MoSTe, Bi_{Te} center in a sheet, 1 in 12 by PBEsol → energy of substitution 1.38 eV
NiCuAl2 (No. 123), Pt_{Cu} center, 25% Pt by r²SCAN → average DOS within approximately ±0.4 eV of the Fermi level 0.265 states/eV per atom
Li3Au (No. 225), (1 1 0) face, 13.2 Å film by MACE-MPA-0 (machine-learned potential) → surface energy γ 0.51 J/m^2
Ti2CoPtSi2 (No. 11), (0 1 0) face, 3.7 Å film by PBEsol → mean distance to the closest neighbouring atom 2.333 Å, slab thickness d between the centres of the outermost atoms 2.400 Å, shortest interatomic distance d_min 2.200 Å
K3P (No. 194), (0001) face, 15.2 Å film by PBE+D3 (remark: doubtful: it includes the strain energy of another functional's geometry) → surface energy γ 0.32 J/m^2
ordered Ba0.5Sr0.5F2 (No. 129), (1 0 0) face, 6.3 Å film by r²SCAN → valence band maximum below the vacuum level 6.49 eV
PdAu2 (No. 139) by PBE → E_form -0.07 eV per atom
AlIn3GaP3As2 (No. 6) by PBEsol → E_form -0.26 eV per atom